Calculated properties

Sc2WC3 (Pbam, #55)
functional: r2SCAN
DOS at EF with SOC: 0.36 per eV per atom
cohesive energy Ec including the spin-orbit interaction: 6.87 eV atom⁻¹